First-principles data

LDA gives rutile TiO₂ with 1 O replaced by S in a supercell of 16 formula units (stress-free, space group Fmm2, the ideal rutile cell's axes a ≤ b, single domain at 0 K and fixed strain) (remark: the same calculation in r2SCAN+rVV10 missed its lab check; the rutile cell can't hold a distortion that may lower it; a very soft mode makes the permittivity uncertain along one axis; the cell is polar, so this may be a frozen ferroelectric's response; undoped rutile TiO2 comes out much too soft) a smallest eigenvalue of the static dielectric tensor of 57.2, an intermediate principal value of the static permittivity tensor of 367 and a static relative permittivity ε_r (maximum principal value) of 444.
PBEsol predicts that a (111) CaTiO₃/CaHfO₃ perovskite SL (2 and 2 cation planes in turn, stress-free, space group Pc, pseudocubic axes a ≤ b ≤ c, single domain at 0 K and fixed strain) (remark: the same calculation in r2SCAN+rVV10 missed its lab check; r2SCAN+rVV10 overestimates undoped CaTiO3's permittivity) has a smallest eigenvalue of the static dielectric tensor of 59.7, an intermediate principal value of the static permittivity tensor of 79.2 and a static relative permittivity ε_r (maximum principal value) of 89.2.
r2SCAN+rVV10 with PBEsol's Born charges and ε∞ gives Na-substituted SrZrO₃ perovskite (2 Na replacing Sr, 1 O vacancy, 8-f.u. cell) (most favorable arrangement found, cell and ions relaxed, space group Pm, pseudo-cubic axes with a ≤ b ≤ c, monodomain fixed-strain response at 0 K) (remark: this method missed its lab check; the cell is polar, so this may be a frozen ferroelectric's response; its force constants are noisier than usual) a smallest eigenvalue of the static dielectric tensor of 26.2, an intermediate principal value of the static permittivity tensor of 32.4 and a static relative permittivity ε_r (maximum principal value) of 32.7.